crystal & space group & case & functional & result \\
\hline
HfSnS$_4$ & P3m1 & [1$\bar{1}$00] axis strained uniaxially by +4.5% & PET-OMat-S+D3(BJ) (machine-learned potential) & energy relative to the unstrained cell 16.74 meV/atom; uniaxial stress, positive in tension 5.190 GPa \\
YVO$_4$ & I4$_1$/amd & +4.5% [001]/[100] shear strain & r2SCAN+D3(BJ) & energy relative to the unstrained cell 4.140 meV/atom; shear stress 2.232 GPa \\
ZrMo$_2$O$_8$ & C2/c & uniaxial [010] strain of -2.4%, laterally clamped & PBEsol & energy relative to the unstrained cell 2.708 meV/atom; uniaxial stress, positive in tension -2.874 GPa \\
MgAl$_2$TiO$_6$ & R3 & uniaxial [0001] strain of -3.6%, laterally clamped & rigid-ion Morse (force field) & energy relative to the unstrained cell 14.97 meV/atom; uniaxial stress, positive in tension -14.52 GPa \\
ordered Ge$_{0.125}$Si$_{0.875}$ & P3m1 & (10$\bar{1}$0)-plane biaxial strain: -1% & r2SCAN & energy relative to the unstrained cell 2.936 meV/atom; mean in-plane stress, positive in tension -2.312 GPa \\
gahnite (ZnAl$_2$O$_4$) & - & (110)-plane biaxial strain: -2% & MS-PBEl & energy relative to the unstrained cell 10.47 meV/atom; mean in-plane stress, positive in tension -8.305 GPa \\
In$_4$Al$_2$AsSb$_5$ & P3m1 & (0001)-plane biaxial strain: -2% & PET-OMat-S (machine-learned potential) & energy relative to the unstrained cell 7.567 meV/atom; mean in-plane stress, positive in tension -1.868 GPa \\
ordered Sn$_{0.375}$Ge$_{0.625}$ & P$\bar{4}$m2 & (110)-plane biaxial strain: +1.5% & HISS & energy relative to the unstrained cell 4.341 meV/atom; mean in-plane stress, positive in tension 1.682 GPa \\
Cu$_2$GaBTe$_4$ & I$\bar{4}$ & [100] axis strained uniaxially by -0.5% & r2SCAN & energy relative to the unstrained cell 0.118 meV/atom; uniaxial stress, positive in tension -0.313 GPa \\
BaPb3S4 & Cmmm & +1.6% uniaxial strain along [010] & PET-MAD-S 1.6 (machine-learned potential) & energy relative to the unstrained cell 2.426 meV/atom; uniaxial stress, positive in tension 1.688 GPa \\
MgLaY & I4mm & +2.25% [110]/[001] shear strain & PET-MAD-S 1.6 (machine-learned potential) & energy relative to the unstrained cell 1.401 meV/atom; shear stress 0.617 GPa \\
ZrIrZnIn & F$\bar{4}$3m & [110] axis strained uniaxially by +2% & PET-OMat-S (machine-learned potential) & energy relative to the unstrained cell 1.082 meV/atom; uniaxial stress, positive in tension 1.124 GPa \\
LiScC & F$\bar{4}$3m & [111] axis strained uniaxially by -1% & LDA & energy relative to the unstrained cell 0.524 meV/atom; uniaxial stress, positive in tension -1.331 GPa \\
tetragonal PtS & - & [100] axis strained uniaxially by +1% & PBEsol & energy relative to the unstrained cell 0.867 meV/atom; uniaxial stress, positive in tension 1.521 GPa \\
AgAuSn8 & C222 & +1% biaxial strain in the (100) plane & PET-OMat-S (machine-learned potential) & energy relative to the unstrained cell 1.022 meV/atom; mean in-plane stress, positive in tension 0.556 GPa \\
h-BN & P63/mmc & +3% shear strain between [11-20] and [1-100] & r2SCAN+rVV10 & energy relative to the unstrained cell 8.999 meV/atom; shear stress 10.88 GPa \\
In$_2$Ga$_2$S$_3$Se & Cm & +3% biaxial (100) strain at constant perpendicular cell length & r2SCAN+D3(BJ) & energy relative to the unstrained cell 15.17 meV/atom; mean in-plane stress, positive in tension 3.075 GPa \\
Ta$_5$Rh & P4/mmm & (001)-plane biaxial strain: +2% & PET-OMat-S (machine-learned potential) & energy relative to the unstrained cell 11.10 meV/atom; mean in-plane stress, positive in tension 5.135 GPa \\
ordered In$_{0.25}$Ga$_{0.75}$P & P3m1 & (10$\bar{1}$0)-plane biaxial strain: -2.4% & PET-OMat-S (machine-learned potential) & energy relative to the unstrained cell 12.31 meV/atom; mean in-plane stress, positive in tension -3.796 GPa \\
Sc$_4$PSe$_3$ & Pm$\bar{3}$m & (111)-plane biaxial strain: +1% & PET-OMAD-S (machine-learned potential) & energy relative to the unstrained cell 1.549 meV/atom; mean in-plane stress, positive in tension 1.298 GPa \\
Li2ClI & I-42d & +1.5% biaxial strain in the (001) plane & PET-OMat-S+D3(BJ) (machine-learned potential) & energy relative to the unstrained cell 0.603 meV/atom; mean in-plane stress, positive in tension 0.237 GPa \\
Cu2HgSnS4 & I-42m & -1% uniaxial strain along [110] & PBEsol & energy relative to the unstrained cell 0.485 meV/atom; uniaxial stress, positive in tension -0.735 GPa \\
PdF$_3$ & R$\bar{3}$c & +3.6% [1$\bar{1}$00]/[11$\bar{2}$0] shear strain & MACE-MPA-0 (machine-learned potential) & energy relative to the unstrained cell 1.217 meV/atom; shear stress 0.748 GPa \\
NaLiCdO$_2$ & P3m1 & (11$\bar{2}$0)-plane biaxial strain: -1.5% & MACE-MPA-0 (machine-learned potential) & energy relative to the unstrained cell 2.178 meV/atom; mean in-plane stress, positive in tension -1.837 GPa \\
PdAuNiSn$_2$ & P3m1 & (10$\bar{1}$0)-plane biaxial strain: -0.5% & MACE-MPA-0 (machine-learned potential) & energy relative to the unstrained cell 0.289 meV/atom; mean in-plane stress, positive in tension -0.471 GPa \\
MgCdSTe & R3m & (0001)-plane biaxial strain: +2% & PBEsol & energy relative to the unstrained cell 5.542 meV/atom; mean in-plane stress, positive in tension 1.574 GPa \\
SrHfO3 & Cmcm & +3% biaxial strain in the (001) plane, other dimensions held & r2SCAN-L & energy relative to the unstrained cell 22.50 meV/atom; mean in-plane stress, positive in tension 8.965 GPa \\
Ga2Se2Te & I41md & -3% uniaxial strain along [001], other dimensions held & PBEsol & energy relative to the unstrained cell 3.322 meV/atom; uniaxial stress, positive in tension -1.294 GPa \\
ordered In$_{1.5}$Al$_{0.5}$Se$_3$ & R3 & (0001)-plane biaxial strain: +0.75% & r2SCAN & energy relative to the unstrained cell 1.182 meV/atom; mean in-plane stress, positive in tension 1.014 GPa \\
wolframite-type GaTaO$_4$ & - & (001)-plane biaxial strain: -1.2% & PBEsol & energy relative to the unstrained cell 3.570 meV/atom; mean in-plane stress, positive in tension -4.568 GPa \\
hexagonal close-packed Ti & - & [11$\bar{2}$0] axis strained uniaxially by -0.5% & MACE-MPA-0 (machine-learned potential) & energy relative to the unstrained cell 0.101 meV/atom; uniaxial stress, positive in tension -0.373 GPa \\
CsBi$_2$F$_7$ & Cmmm & uniaxial [001] strain of +1.5%, laterally clamped & optB88-vdW & energy relative to the unstrained cell 1.842 meV/atom; uniaxial stress, positive in tension 1.909 GPa \\